DFT results

Zn3CaO4 (R-3m) by GGA-PBEsol → min. optical phonon freq. at Γ (imag. as negative) 88.88 cm⁻¹, relative permittivity εr (electronic contribution, averaged over directions) 5.001, mean κ_lat (T = 300 K) 3.512 W/m-K, κph(300 K) perpendicular to the c axis 3.727 W/m-K, lattice thermal conductivity κL along c at room temperature 3.083 W/m-K, Tr(κL)/3 at room temperature with zero isotopic mass variance 3.535 W/m-K
Ba6InGaO10 (I-42m), -1.5% biaxial strain in the (001) plane by r²SCAN → min. optical phonon freq. at Γ (imag. as negative) 17.37 cm⁻¹